First-principles data

formula; case; theory; remark; log10 of the Mo(110)/Si3N4 uptake rate ratio at 250 °C; log10 of the Mo(110)/Si3N4 uptake rate ratio at 400 °C; log10 of the Mo(110)/Si3N4 uptake rate ratio at 550 °C
bare Mo(110) against amorphous Si3N4 having 4.3 NH2 and 4.3 NH sites per nm²; "initial uptake of MoCl5 after the inhibitor C6H6 (100 Pa; a full layer wherever it stays), precursor pressure at the surface 10 Pa"; transition-state theory on optB88-vdW//r²SCAN+rVV10 (no better than guessing on published processes); "r2SCAN+rVV10 missed its lab check on sticking probabilities; first steps on ideal surfaces, not a film's selectivity; one patch of a glass that a learned potential made; the slab has a lower form; this approach missed its lab check on selectivity; uptake on Mo(110) may be too high; uptake on Si3N4 may be too high"; 0.0; 0.0; 0.3